| Compound | Case | Theory | Remark | Result |
|---|---|---|---|---|
| α-cristobalite SiO2(101) with 2.4 OSiMe3 and 2.4 OH per nm² | F atom (in C5H5F3O2; bonded to C; one of 3 alike) of reacted trifluoroacetylacetone (enol) (turned into C6H8F3O2 (with CH3 from the slab, on Si)), coverage 0.61 per nm² | r²SCAN+rVV10 | one of several forms of this termination; other products may be lower | bond length d(F-C) 1.35 Å; height above the topmost non-hydrogen atom of the adsorbate-free surface 1.6 Å |
| bare anatase TiO2(101) | F atom (bonded to C, and to Ti of the surface) of intact adsorbed octafluorocyclobutane, coverage 0.86 per nm² | r²SCAN+rVV10 | - | bond length d(F-C) 1.36 Å; r(F_ads–Ti_surf) 2.44 Å; height above the topmost non-hydrogen atom of the adsorbate-free surface 1.5 Å |
| Si(111), with one H on each top Si atom | F atom (in C2H2F3O2; bonded to C; one of 3 alike) of reacted CF3COOH (turned into C2H2F3O2 (with H from the slab, on Si)), coverage 0.87 per nm² | r²SCAN+rVV10 | other products may be lower | bond length d(F-C) 1.34 Å; height above the topmost non-hydrogen atom of the adsorbate-free surface 3.5 Å |